Computed values

MACE-MPA-0 (machine-learned potential) gives WIrTiAl (space group F-43m) (remark: without LO-TO splitting) an ω_max(Γ) of 293 cm^-1.
r²SCAN gives AlPS3Se (space group P1) (remark: without LO-TO splitting) an ω_max(Γ) of 539 cm^-1.
PBEsol gives BaFe2C2 (space group I4/mmm, No. 139) (-1.5% biaxial strain parallel to (001)) (remark: without LO-TO splitting) an ω_max(Γ) of 641 cm^-1.
PBEsol predicts that Ga2AlB2Sb5 (space group R3m, No. 160) (remark: without LO-TO splitting) has an ω_max(Γ) of 563 cm^-1.
PBEsol predicts that SrHgSn (space group P63mc) (+2% uniaxial strain along [0001], other dimensions held) (remark: without LO-TO splitting) has an ω_max(Γ) of 134 cm^-1.
r²SCAN gives Li2Al (space group Cmcm) (on the lattice of Li2Ga) (remark: without LO-TO splitting) an ω_max(Γ) of 453 cm^-1.
PET-OMAD-S+D3(BJ) (machine-learned potential) gives LiYSe2 (space group P-3m1, No. 164) (remark: without LO-TO splitting) an ω_max(Γ) of 371 cm^-1.
HSE06 predicts that CaCu2SiSe4 (space group I-42m, No. 121) (remark: without LO-TO splitting) has an ω_max(Γ) of 423 cm^-1.
HSE06+D3 predicts that SeO2 (space group Pmc2_1, No. 26) (uniaxially strained by +1% along [010]) (remark: without LO-TO splitting) has an ω_max(Γ) of 960 cm^-1.
SevenNet-l3i5 (machine-learned potential) predicts that TiWCrC3 (space group P3m1, No. 156) (with the lattice vectors of TiWTaC3) (remark: without LO-TO splitting) has an ω_max(Γ) of 637 cm^-1.
HISS gives Mn3Ge (space group Fm-3m, No. 225) (remark: without LO-TO splitting) an ω_max(Γ) of 214 cm^-1.
r2SCAN+D3(BJ)-ATM gives CsClF6 (space group R-3) (+1.6% biaxial strain in the (0001) plane) (remark: without LO-TO splitting) an ω_max(Γ) of 579 cm^-1.